Simulation summary

Compound, Space group, Method, Median phonon energy weighted by contribution to the resistivity at 77 K [meV]
ordered NiGe₀.₂₅Si₀.₇₅, P2₁/m, GGA-PBEsol, 17
Ge₅Te₆, R3̄m, r²SCAN, 8.2